LiYBr4 in P2/m, +2% uniaxial strain along [010] | r2SCAN+D3(BJ) | total energy per atom referenced to zero strain: 1.516 meV atom⁻¹ | uniaxial stress (tension positive): 0.811 GPa
Al3NiCo in Imm2, biaxial ε∥ = +0.5%, (100) plane | PET-OMat-S (machine-learned potential) | total energy per atom referenced to zero strain: 0.500 meV atom⁻¹ | ⟨σ∥⟩ (tension positive): 1.154 GPa